Simulation summary

gas-phase reaction Ir(iPr-amd)3 → Ir(iPr-amd)2 + iPr-amd, iPr-amd: N,N'-diisopropylacetamidinato
functional: a collision-limit estimate on ωB97M(2)//PBE0-D3(BJ)
remark: not checked against measurements
upper limit of log10 k∞ (k∞ in s⁻¹) at 200 °C: -12.0
upper limit of log10 k∞ (k∞ in s⁻¹) at 300 °C: -5.7
upper limit of log10 k∞ (k∞ in s⁻¹) at 400 °C: -1.3

gas-phase reaction TiMe(NMe2)3 → TiMe(NMe2)2 + NMe2
functional: a collision-limit estimate on ωB97M(2)//PBE0-D3(BJ)
remark: not checked against measurements
upper limit of log10 k∞ (k∞ in s⁻¹) at 400 °C: -6.9

the gas-phase reaction Sr(C5Me5)2 → Sr(C5Me5) + C5Me5
functional: a collision-limit estimate on PBE0-D3(BJ)
remark: not checked against measurements
upper limit of log10 k∞ (k∞ in s⁻¹) at 200 °C: -15.6
upper limit of log10 k∞ (k∞ in s⁻¹) at 300 °C: -9.5
upper limit of log10 k∞ (k∞ in s⁻¹) at 400 °C: -5.3

gas-phase reaction Zn(acac)2(NH3) → Zn(acac)2 + NH3, acac: acetylacetonato
functional: a collision-limit estimate on ωB97M(2)//PBE0-D3(BJ)
remark: not checked against measurements; at the collision or kT/h limit
upper limit of log10 k∞ (k∞ in s⁻¹) at 300 °C: 13.1

gas-phase reaction ZrCpBr3 → ZrCpBr2 + Br
functional: a collision-limit estimate on CCSD(T)//PBE0-D3(BJ)
remark: not checked against measurements
upper limit of log10 k∞ (k∞ in s⁻¹) at 200 °C: -26.3
upper limit of log10 k∞ (k∞ in s⁻¹) at 300 °C: -18.8
upper limit of log10 k∞ (k∞ in s⁻¹) at 400 °C: -13.5

gas-phase reaction Os(CO)4 → Os(CO)3 + CO
functional: a collision-limit estimate on PBE0-D3(BJ)
remark: not checked against measurements
upper limit of log10 k∞ (k∞ in s⁻¹) at 200 °C: -6.0
upper limit of log10 k∞ (k∞ in s⁻¹) at 300 °C: -1.8
upper limit of log10 k∞ (k∞ in s⁻¹) at 400 °C: 1.2

gas-phase reaction Sr(NEt2)2 → Sr(NEt2) + NEt2
functional: a collision-limit estimate on r2SCAN-D4//PBE0-D3(BJ)
remark: not checked against measurements
upper limit of log10 k∞ (k∞ in s⁻¹) at 400 °C: 0.0

gas-phase reaction InMe2(OtBu) → InMe(OtBu) + Me
functional: a collision-limit estimate on PBE0-D3(BJ)
remark: not checked against measurements
upper limit of log10 k∞ (k∞ in s⁻¹) at 400 °C: -0.8

the gas-phase reaction VO(OiPr)3 → VO(OiPr)2 + OiPr
functional: a collision-limit estimate on PBE0-D3(BJ)
remark: not checked against measurements
upper limit of log10 k∞ (k∞ in s⁻¹) at 200 °C: -16.6
upper limit of log10 k∞ (k∞ in s⁻¹) at 300 °C: -9.9
upper limit of log10 k∞ (k∞ in s⁻¹) at 400 °C: -5.2

gas-phase reaction LaCp2(OtBu) → LaCp2 + OtBu
functional: a collision-limit estimate on ωB97M(2)//PBE0-D3(BJ)
remark: not checked against measurements
upper limit of log10 k∞ (k∞ in s⁻¹) at 200 °C: -33.9
upper limit of log10 k∞ (k∞ in s⁻¹) at 300 °C: -24.6
upper limit of log10 k∞ (k∞ in s⁻¹) at 400 °C: -18.0

gas-phase reaction Al(SiCl3)Cl2 → AlCl2 + SiCl3
functional: a collision-limit estimate on ωB97M-V//PBE0-D3(BJ)
remark: not checked against measurements
upper limit of log10 k∞ (k∞ in s⁻¹) at 200 °C: -13.7
upper limit of log10 k∞ (k∞ in s⁻¹) at 300 °C: -8.0
upper limit of log10 k∞ (k∞ in s⁻¹) at 400 °C: -4.0

gas-phase reaction GaMe2(SiMe3) → GaMe2 + SiMe3
functional: a collision-limit estimate on r2SCAN-D4//PBE0-D3(BJ)
remark: not checked against measurements
upper limit of log10 k∞ (k∞ in s⁻¹) at 400 °C: -2.3